We ran GW (G₀W₀@PBE) on Si [C2/m] (under biaxial strain of +1.2% in the (010) plane) and found that its theoretical smallest direct gap is 1.287 eV. Experimentally, unstrained Si (phase not stated) has a smallest direct gap of 3.4 eV (4.2 K, at the Γ point).